Calculated properties

Q: What does r²SCAN+U and HSE06 give for tetragonal Rb$_{5}$Fe$_{3}$O$_{6}$ [No. 122]?
A: The highest LO frequency of the IR-active modes is 722 cm-1.